Simulation summary

| crystal | symmetry | system | functional | remark | result |
|---|---|---|---|---|---|
| PtZnSr₃O₆ | R3̄c, No. 167 | missing Zn atom (v_Zn), in the growth that favours it most | r2SCAN with HSE06 band edges | further charges may be stable | defect formation energy E^f for a mid-gap Fermi level -0.34 eV |
| Al₅InSr₃Ba₂ (101̄1) surface | P6̄m2, No. 187 | BaAl-terminated, with 2 Sr beneath and, on the other side, Al-terminated, with Sr beneath | r²SCAN | - | avg. surface energy γs 0.70 J m-2; average isotropic surface stress (positive = tensile) 0.5 N/m |
| IrNiO₄ (101) surface | I4₁md, No. 109 | Ni-terminated, with O beneath | r²SCAN | - | vacuum work function 4.63 eV |
| AlH₂P₃O₁₀·2H₂O (100) surface | P2/c, No. 13 | H-terminated, with H and 2 O beneath | r2SCAN+rVV10 | - | surface energy γ 0.26 J m-2 |
| ZnSe0.491S0.509 | F-43m | random alloy | HSE | - | calculated Eg 2.81 eV |
| MoW₁₁O₃₆ (001) surface | Pmmm, No. 47 | terminated by half a plane of O, with MoO beneath, from the bulk band edges | HSE | - | electron affinity 7.27 eV |
| MgCa₄N | Cmcm, No. 63 | - | r2SCAN+rVV10 | - | single-layer total magnetization 0.14 μB per formula unit; layer thickness between outermost atomic planes 6.84 Å; interlayer spacing in the crystal 9.29 Å; d_min (interlayer, atom to atom) 3.62 Å |
| 6H-SiC | P63mc | Co on Si's site, site 2b at 1/3 2/3 0.17 | HSE | - | luminescence band width at room temperature for capture of an electron by the defect with charge 0 0.45 eV |
| zinc-blende GaAs | - | O incorporated on the As sublattice paired with a missing As atom (O_As–v_As) | HSE | the host may rearrange around O_As–v_As(0); O_As–v_As can rearrange into a lower defect; v_As can rearrange into a lower defect | association energy (Fermi energy at mid-gap, > 0 is attractive) 0.92 eV; association energy (neutral pair from neutral constituents, > 0 is attractive) 1.56 eV |
| ordered CuGa₀.₅Al₀.₅SeS | C2, No. 5 | missing S atom (v_S), in the growth that favours it most | r2SCAN with HSE06 band edges | - | defect formation energy E^f for a mid-gap Fermi level 1.97 eV |
| C₂₀H₁₂FeN₈Pd | P1̄, No. 2 | - | HSE | - | calculated single-layer band gap 2.66 eV |
| Ca2ZnO3 | Cmc21 | interstitial O, in the growth that favours it most | r2SCAN with HSE06 band edges | - | defect formation energy E^f for a mid-gap Fermi level 1.79 eV |